DFT results

Compound; Space group; Method; Average volume per atom [Å³ per atom]
TlHf3Te2; No. 123; r2SCAN+rVV10; 25.1
Li2Hf3N4; No. 186; r²SCAN; 10.7